First-principles data

| compound | space group | case | theory | remark | result |
|---|---|---|---|---|---|
| alpha-GeSe | #62 | Fe_Ge | HSE | this charge state isn't settled | shortest Fe–Se bond length, q = 0 2.49 Å; off-center displacement of Fe (charge state 0) 0.66 Å; shortest Fe–Se bond length, q = -2 2.50 Å; off-center displacement of Fe (charge state -2) 0.19 Å |
| 2H-Se2W | - | Fe_W | DD-RSH-CAM | this charge state isn't settled | shortest Fe–Se bond length, q = -4 2.53 Å; off-center displacement of Fe (charge state -4) 0.01 Å |
| cristobalite-like GeSe2 | #122 | Fe_Ge | HSE | - | shortest Fe–Se bond length, q = 0 2.35 Å; off-center displacement of Fe (charge state 0) 0.03 Å; shortest Fe–Se bond length, q = -1 2.39 Å; off-center displacement of Fe (charge state -1) 0.01 Å; shortest Fe–Se bond length, q = -2 2.44 Å; off-center displacement of Fe (charge state -2) 0.01 Å |
| wurtzite CdSe | #186 | Fe_Cd | HSE | - | shortest Fe–Se bond length, q = +1 2.44 Å; off-center displacement of Fe (charge state +1) 0.02 Å; shortest Fe–Se bond length, q = 0 2.51 Å; off-center displacement of Fe (charge state 0) 0.02 Å |